First-principles data

InGaZnO₄ in a low-density amorphous state at 4.75 g/cm³, O atom (bonded to 2 In and 2 Ga; 3.05 Å from the defect) at an O vacancy (charge 0; the missing O was bonded to 3 In; nearest metals In at 1.7 Å, In at 1.9 Å, In at 2.0 Å, Zn at 3.1 Å and Zn at 3.4 Å) by DFT (r2SCAN) (remark: such values missed their lab check; a learned potential made the glass; the sign means little, as η is near 1) => C_Q(¹⁷O) 1.88 MHz, quadrupolar asymmetry parameter ηQ 0.91